{"formula": "bare (100) face of TiN", "case": "full inhibitor layer of 1-hexyne (bound by BuCCH → C6H9* + ½ H2), 5.6 molecules per nm² in a 1.78 nm² surface cell", "xc": "rev-vdW-DF2//r2SCAN+rVV10", "remark": "r2SCAN+rVV10 missed its lab check on layers' densities and losses; its electronic state is in doubt; the full layer is unfavourable at 200 °C and 100 Pa", "average reaction energy per molecule [eV]": -0.51, "reaction energy of putting back the most weakly held molecule [eV]": -0.41}
{"formula": "H3PO4 attack on a GaCl2(H2O)-NH2 cluster representing GaN with Ga–N bond rupture in aqueous medium", "case": "plus 3 explicit H2O, etchant conc. 1 M, route beginning with attachment of the incoming group to the metal", "xc": "ωB97M-V/SMD//B3LYP-D4", "remark": "this method missed its lab check; the metal has fewer neighbors than in many solids, so may react far more easily than its film; the metal may hold too few waters; ωB97M-V's barriers on metals are below measured ones", "ΔG‡ component at 25 °C from the electronic energy in vacuum [kJ mol⁻¹]": 72.2, "ΔΔG‡_solv (continuum model, 25 °C) [kJ mol⁻¹]": -9.3, "zero-point vibrational energy (ZPVE) contribution to the Gibbs energy of activation at 25 °C [kJ mol⁻¹]": -5.4, "finite-temperature enthalpy correction to the Gibbs free energy barrier (without ZPVE) at 25 °C [kJ mol⁻¹]": -1.9, "ΔG‡ − ΔH‡ at 25 °C (entropic term, −TΔS‡) [kJ mol⁻¹]": 3.7}
{"formula": "CH3C(CH)O adsorbed on the Ru(10-15) surface", "xc": "rev-vdW-DF2", "remark": "this method missed its lab check", "ΔE_f (vs. CH4(g), H2O(g), H2(g)) [eV]": 1.84}
{"formula": "the gas-phase dissociative ionization e⁻ + HiPr-amd → iPr-amd + H⁺ + 2 e⁻", "case": "parent molecule: N,N'-diisopropylacetamidine", "xc": "ωB97M-V//ωB97X-D3(BJ)", "thermodynamic energy threshold E_thr at 0 K [eV]": 17.52}
{"formula": "CH3CCH3* on TiSi2(131) (C54 phase, Si/Ti termination, cell with a < b < c)", "xc": "RPBE//rev-vdW-DF2", "remark": "the same calculation in rev-vdW-DF2 missed its lab check", "formation energy relative to CH4(g) and H2(g) [eV]": 2.87}
{"formula": "amorphous 3:2:1 indium-gallium-zinc oxide", "case": "Ga atom (bonded to 6 O; 2.44 Å from the defect) at interstitial H (charge +1; as a hydroxyl; nearest metals Ga at 2.4 Å, In at 2.6 Å, Zn at 2.6 Å, Ga at 2.8 Å and In at 3.1 Å)", "xc": "r²SCAN", "remark": "not checked against measurements; a learned potential made the glass; without the cell's charged background, about 0.2 eV higher per unit of positive charge; with the core hole its sign may differ", "initial-state Ga 1s core-level binding energy shift relative to the Ga average in the defect-free film [eV]": -0.13, "initial-state contribution to the Ga 1s binding energy shift, referenced to the same atom with no defect present [eV]": 0.14}
{"formula": "amorphous indium-zinc oxide (1:3 In:Zn)", "case": "In atom (bonded to 6 O; 3.85 Å from the defect) at interstitial H (charge +1; as a hydroxyl; nearest metals Zn at 2.4 Å, Zn at 2.4 Å, Zn at 2.4 Å, In at 2.5 Å and In at 2.7 Å)", "xc": "r²SCAN", "remark": "such values missed their lab check, which had only other elements; a learned potential made the glass", "quadrupole coupling constant C_Q of ¹¹⁵In [MHz]": -141, "asymmetry η_Q of the quadrupole coupling tensor": 0.08}
{"formula": "Gd/Nb co-substituted HfO2 (monoclinic, P21/c) with cation fractions of 12.5% and 12.5%, respectively", "case": "zero stress, one Hf24Gd4Nb4O64 special quasirandom structure (SQS)", "xc": "r2SCAN+rVV10", "mass density [g cm⁻³]": 9.413, "effective infrared-active mode frequency [1/cm]": 329}
{"formula": "hexagonal pentatitanium trisilicide", "sg": "P63/mcm, #193", "case": "substitutional tantalum impurity at the titanium site (Ta_Ti), energetically preferred site among the inequivalent ones", "xc": "RPBE on r2SCAN geometries", "remark": "not checked against measurements", "Ta impurity formation energy, referenced to bulk Ta and bulk Ti [eV]": 0.30}
{"formula": "adsorbed silicon atom on the Rh/Si-terminated (100) facet of RhSi in the B20 structure", "case": "bulk-truncated surface, most stable termination", "xc": "PBEsol + transition-state theory with r2SCAN vibrations", "remark": "the same calculation in r2SCAN missed its lab check on pure metals' adatoms", "log10 of the defect diffusion coefficient in cm²/s at 300 °C along the faster of two orthogonal surface directions": -5.6, "log₁₀[δ_s D_s/(cm³ s⁻¹)] for surface mass transport at T = 100 °C along the faster of two perpendicular surface axes, stoichiometric bulk composition": -31.0, "log₁₀[δ_s D_s/(cm³ s⁻¹)] for surface mass transport at T = 300 °C along the faster of two perpendicular surface axes, stoichiometric bulk composition": -23.3, "log₁₀[δ_s D_s/(cm³ s⁻¹)] for surface mass transport at T = 400 °C along the faster of two perpendicular surface axes, stoichiometric bulk composition": -21.2}
{"formula": "amorphous TiO2 with 4.1 OH/nm²", "case": "reaction O-H* + Hf(NMe2)4 → O-Hf(NMe2)3* + HNMe2 (Hf(NMe2)4 = tetrakis(dimethylamido)hafnium) at a full inhibitor layer of acetic acid (bound by AcOH + OH* → C2H3O2* + H2O; 4.1 per nm²), less one molecule per cell,, 1.46 nm² supercell", "xc": "optB88-vdW//r2SCAN+rVV10", "remark": "not checked against measurements; one patch of a glass that a learned potential made", "ΔE_r for forming the adsorbed products from the non-interacting reactants [eV]": -2.66, "E(separated products) − E(separated reactants) [eV]": -1.90}
{"formula": "an extra Al atom in amorphous Al2SiO5", "case": "charge +1, Fermi level at mid-gap, mean over cells' lowest sites", "xc": "DD-PBE0 on r2SCAN geometries", "remark": "not checked against measurements; a learned potential made the glass", "solution energy relative to a free Al atom [eV]": -4.24}
{"formula": "amorphous InGaZnO4", "case": "O atom (bonded to 2 In and 1 Ga; 3.24 Å from the defect) at an O vacancy (charge +2; the missing O was bonded to 2 In and 1 Ga; nearest metals In at 2.3 Å, Ga at 2.9 Å, In at 3.0 Å, Ga at 3.7 Å and Ga at 3.8 Å)", "xc": "r²SCAN", "remark": "such values missed their lab check; a learned potential made the glass", "electric quadrupole coupling constant C_Q of the O-17 nucleus [MHz]": 4.38, "asymmetry η_Q of the quadrupole coupling tensor": 0.11}
{"formula": "aqueous conversion of [Pb(NO3)2(H2O)2] (roughly pentagonal pyramidal, singlet, ligand bound by 4 O) to [Pb(NO3)2(H2O)4] (pentagonal pyramidal, singlet, ligand bound by 2 O)", "case": "balanced by liquid water; ligand, in any protonation state: nitrate", "xc": "LC-ωPBE-D3(BJ)/SMD//B3LYP-D4 with no outer waters", "remark": "not checked against measurements; a structure keeps a stray imaginary mode", "ΔG⦵ at 25 °C [kJ mol⁻¹]": 26.1}
{"formula": "gaseous Cu(nacnac)(vtms)", "case": "nacnac: N,N'-dimethyl-2,4-pentanediiminato, vtms: vinyltrimethylsilane", "xc": "PBE0-D3(BJ)", "molecular dipole [D]": 0.16, "HOMO level [eV]": -5.13, "calculated HOMO-LUMO energy gap [eV]": 4.79, "ZPVE [kJ mol⁻¹]": 918.7, "standard molar entropy at 298 K [J/(mol K)]": 639, "harmonic IR peak position of the most intense band [1/cm]": 1543}
{"formula": "bare Si(001)-2×1 surface", "case": "reaction Ge2H6(g) → GeH3* + GeH3* (dissociative adsorption; the two halves go to facing atoms of two dimer rows) at whichever two nearby dimer atoms give the lowest path (bare Si and bare Si), 2.36 nm² surface cell", "xc": "rev-vdW-DF2//r2SCAN+rVV10", "remark": "not checked against measurements; a state with two lone dangling bonds may have a lower, spin-polarized form", "ΔE_rxn from the separated reactants to the product [eV]": -1.83}
{"formula": "amorphous In-Ga-Zn oxide (In:Ga:Zn = 1:3:6)", "case": "In atom (neighbours O at 2.07, 2.12, 2.15, 2.30 and 2.34 Å; H at 2.05 Å; nearest metal Zn at 3.04 Å; 2.05 Å from the defect) at an O vacancy holding one H (charge 0; as H on metal; the missing O was bonded to 1 In, 1 Ga and 2 Zn; nearest metals Zn at 1.7 Å, Zn at 1.9 Å, Ga at 2.2 Å, In at 2.3 Å and Zn at 2.8 Å)", "xc": "LAK on r2SCAN geometries", "remark": "a learned potential made the glass; it may ionize in a larger cell; this form is never the stable one in HSE06", "local s spin magnetization inside the PAW sphere [electrons]": 0.005, "n_p↑ − n_p↓ within the atomic PAW sphere [electrons]": 0.006, "net spin of d character in the atom's projector augmented-wave sphere [electrons]": 0.003}
{"formula": "amorphous indium-gallium oxide (3:1 In:Ga)", "case": "O atom (neighbours Ga at 1.83 Å (which has 4 O), In at 2.11 Å (5 O), In at 2.19 Å (6 O)), quenched, defect-free, sample ID 1, 1 eV broadening applied, energy calibrant: measured ZnO peak", "xc": "LAK with a full core hole on r2SCAN geometries", "remark": "not checked against measurements; a learned potential made the glass", "oxygen K-edge photoabsorption cross section at peak 1 of 2 [Mb]": 1.17, "X-ray absorption cross-section σ at the 2nd of 2 O K-edge peaks [Mb]": 0.69}
{"formula": "gaseous SiF4", "case": "name: silicon tetrafluoride", "xc": "ωB97X-D3(BJ)", "zero-point energy [eV]": 0.343, "smallest harmonic wavenumber [1/cm]": 256, "maximum harmonic wavenumber ν̃_max [1/cm]": 1025}
{"formula": "the gas-phase dissociative electron attachment e⁻ + AlCl2(dmae) → AlCl(dmae) + Cl⁻", "case": "dmae: 2-dimethylaminoethoxo", "xc": "B2GP-PLYP-D3(BJ)//ωB97X-D3(BJ)", "remark": "not checked against measurements", "thermodynamic energy threshold E_thr at 0 K [eV]": 1.88}
{"formula": "the intermediate in the aqueous cleavage of the Si-C bond of SiF3-CH(SiH3)2 (a cluster model of SiC or SiCO) by acid hydrolysis with H3O⁺", "case": "3 further explicit waters, etchant at 1 mol/L, associative path; at this point: adduct", "xc": "ωB97M-V/SMD//B3LYP-D4", "bond order (Wiberg) of the Si–C linkage to the departing fragment": 0.74, "intrinsic atomic orbital partial charge on the central silicon atom [e]": 1.92, "leaving-carbon IAO charge [e]": -1.31, "Si-O WBO (newly formed bond)": 0.64}
{"formula": "cubic ordered Si0.5Ge0.5", "sg": "F-43m, #216", "case": "primary Si recoil, 4-fold coordinated by Ge, 144 atoms in the cell, 0 K, knock-on direction ≈3° from [100] and 53° from an outward bond vector, Ge atom 4.2 Å ahead and 1.8 Å off that line, one run with recoil energy 18.8 eV", "xc": "r2SCAN molecular dynamics", "number of germanium vacancies remaining": 0.00, "number of silicon vacancies remaining": 1, "number of surviving interstitials, off-site atoms and antisites": 2, "number of same-species replacements": 1, "final distance of the primary recoil atom from its original lattice site [angstrom]": 5.4}
{"formula": "vaporization of solid ZrF4 according to 2 ZrF4(s) → Zr2F8(g)", "case": "framework structure, space group P42/m, 8 formula units per primitive cell", "xc": "r2SCAN-D4//rev-vdW-DF2", "remark": "the same calculation in rev-vdW-DF2 missed its lab check on differences between like compounds", "magnitude of the static lattice energy (vibrations neglected) [kJ mol⁻¹]": 375.7, "solid-to-gas enthalpy change at 298 K [kJ mol⁻¹]": 371.7}
{"formula": "initially bare NiSi(010), in the setting Pnma, whose b is the shortest axis, after adsorbing 14.2 F per nm²", "case": "removal of one surface atom as Ni(g), 1.13 nm² cell", "xc": "r2SCAN+rVV10", "remark": "not checked against measurements; a rebuilt layer, which a real surface needn't reach; an upper bound; the starting surface has a lower form", "removal energy at the easiest site found, with any ligands taken from the surface [eV]": 4.88}
{"formula": "gas-phase dissociative electron attachment e⁻ + ZnCl(OMe) → Zn(OMe)⁻ + Cl", "xc": "ωB97M-V//ωB97X-D3(BJ)", "remark": "not checked against measurements", "thermodynamic energy threshold E_thr at 0 K [eV]": 2.79}
{"formula": "α-cristobalite SiO2(101) with 4.9 single silanols per nm²", "case": "etch step (*O)2(*S)SiF + HCl(g) → (*O)2SiClF + *SH (HCl breaking the Si-S back bond; S in place of one of the site's O neighbours), 1.63 nm² cell", "xc": "HSE06-D3(BJ)//r2SCAN+rVV10 with a ωB97M-V cluster correction", "remark": "r2SCAN+rVV10 missed its lab check on barriers", "intrinsic activation barrier (referenced to the adsorbed reactants) [eV]": 1.40, "relative TS energy (separated reactants = 0) [eV]": 1.10, "activation energy of the reverse reaction [eV]": 0.49, "overall energy barrier (largest rise from any state to a later one) [eV]": 1.40}
{"formula": "the reaction CH3C* + O* → CH2C* + OH* on Mo(321)", "xc": "rev-vdW-DF2", "remark": "this method missed its lab check", "activation energy E_a (reference: reactants adsorbed separately) [eV]": 1.20}
{"formula": "β-Si3N4(0001) with 6.0 F and 6.0 NH per nm²", "case": "recoil ejection of SiF from the surface, kick 25° from the outward normal at a random open azimuth to the group SiF as a whole, which has 3 Si-N bonds to the surface and whose Si lies 1.28 Å below the highest atom, 1.50 nm² cell at 0 K, one trajectory after a recoil of 21.89 eV", "xc": "r2SCAN molecular dynamics", "atomic-sphere magnetic moment of the SiF group at t = 6.69 fs [Bohr magnetons]": 0.00, "atomic-sphere magnetic moment of the SiF group at t = 12.6 fs [Bohr magnetons]": 0.00, "atomic-sphere magnetic moment of the SiF group at t = 21.06 fs [Bohr magnetons]": 0.36, "atomic-sphere magnetic moment of the SiF group at t = 30.51 fs [Bohr magnetons]": 0.24, "atomic-sphere magnetic moment of the SiF group at t = 41.41 fs [Bohr magnetons]": 0.04, "atomic-sphere magnetic moment of the SiF group at t = 54.11 fs [Bohr magnetons]": 0.00}
{"formula": "reaction of adsorbed N,N'-dimethylacetamidinate with adsorbed N2H4 to give adsorbed N,N'-dimethylacetamidine and adsorbed NH2NH on Ir(111)", "case": "HMe-amd: N,N'-dimethylacetamidine, Me-amd: N,N'-dimethylacetamidinate", "xc": "r2SCAN+rVV10//rev-vdW-DF2", "remark": "the same calculation in rev-vdW-DF2 missed its lab check; the barrier may be too low, as DFT didn't follow the whole path", "activation energy E_a (reference: reactants adsorbed separately) [eV]": 0.70}
{"formula": "parallel-aligned 2L InSe under interlayer sliding from AbbA-BccB to AbbA-CaaC stacking", "case": "atomic planes listed from the bottom, A/B/C for anions and a/b/c for cations", "xc": "r2SCAN+rVV10", "remark": "not checked against measurements", "change in the vacuum-to-vacuum electric potential difference, top minus bottom [mV]": 2.3, "switchable 2D sheet polarization (half the size of the change in dipole per area normal to the plane) [pC/m]": 0.010, "interlayer adhesion energy [meV Å⁻²]": 14.76, "interlayer slip barrier [meV per unit cell]": 18.84, "sliding energy barrier per unit area [meV Å⁻²]": 1.356, "theoretical shear strength for interlayer slip [MPa]": 296}
{"formula": "Ru(0001) (clean) vs. a-Ta2O5 (4.7 OH nm⁻²)", "case": "initial uptake of (ethylcyclopentadienyl)(pyrrolyl)ruthenium with no inhibitor, p_precursor = 10 Pa", "xc": "transition-state theory on optB88-vdW//r2SCAN+rVV10 (no better than guessing on published processes)", "remark": "r2SCAN+rVV10 missed its lab check on sticking probabilities; first steps on ideal surfaces, not a film's selectivity; one patch of a glass that a learned potential made; the slab has a lower form; this approach missed its lab check on selectivity; uptake on Ru(0001) may be too high; uptake on Ta2O5 may be too high", "log10 of the uptake rate ratio of Ru(0001) to Ta2O5 at 150 °C": 0.0, "log10 of the uptake rate ratio of Ru(0001) to Ta2O5 at 250 °C": 0.0, "log10 of the uptake rate ratio of Ru(0001) to Ta2O5 at 350 °C": 0.2}
{"formula": "bare W(110) slab", "case": "reaction [C3H8N]* + Hf(NMe2)4 → NMe2* + [C3H8N]Hf(NMe2)3* (Hf(NMe2)4 = tetrakis(dimethylamido)hafnium) at a full inhibitor layer of trimethylamine (bound by NMe3 → C3H8N* + ½ H2; 3.4 per nm²), A = 1.48 nm², P = 10 Pa", "xc": "transition-state theory on optB88-vdW//r2SCAN+rVV10", "remark": "not checked against measurements; a structure isn't fully relaxed; from a constrained structure, not a true saddle; the final products' energy is unknown; with estimated vibrations", "base-10 logarithm of the per-site net rate in s⁻¹ at 150 °C, assuming no competing reactions": -26.9, "base-10 logarithm of the per-site net rate in s⁻¹ at 250 °C, assuming no competing reactions": -23.1, "base-10 logarithm of the per-site net rate in s⁻¹ at 350 °C, assuming no competing reactions": -20.4}